Calculated properties

Compound, Space group, Case, Functional, Remark, Result
B2 CoGa, "Pm-3m, no. 221", -, rSCAN, -, density of states within about 0.2 eV of the Fermi energy 0.627 states/eV per atom; average band velocity magnitude at EF 2.521 10⁵ m/s
trigonal HfSeTe, "P3m1, no. 156", "(0001) biaxial strain, ε = +1%", LDA (VWN), -, density of states within about 0.2 eV of the Fermi energy 0.171 states/eV per atom; average band velocity magnitude at EF 3.122 10⁵ m/s
tetragonal CuIn4Rh, "I422, no. 97", -, DFT-r2SCAN, -, density of states within about 0.2 eV of the Fermi energy 0.392 states/eV per atom
white tin (Sn), -, "(110) biaxial strain, ε = -1%", DFT-PBEsol, -, density of states within about 0.2 eV of the Fermi energy 0.462 states/eV per atom; average band velocity magnitude at EF 12.96 10⁵ m/s; isotropically averaged Drude plasma energy 9.181 eV; orientation-averaged ρλ product 8.308 10⁻¹⁶ Ω m²; strain energy Es 1.790 meV atom⁻¹; mean in-plane stress σ∥ (positive = tensile) -1.080 GPa
orthorhombic Mo2Ti3Zn, "Cmmm, no. 65", -, DFT-HSE06, -, density of states within about 0.2 eV of the Fermi energy 0.636 states/eV per atom
tetragonal Ag2CuPd5, "I4/mmm, no. 139", -, HSE12, doubtful, density of states within about 0.2 eV of the Fermi energy 0.424 states/eV per atom
tetragonal Pt2ReTi3, "P4/mmm, no. 123", -, PBEsol+SOC, -, density of states within about 0.2 eV of the Fermi energy 0.965 states/eV per atom
trigonal Au2Ca2PSb, "P3m1, no. 156", at p = 3 GPa, MS2, -, density of states within about 0.2 eV of the Fermi energy 0.112 states/eV per atom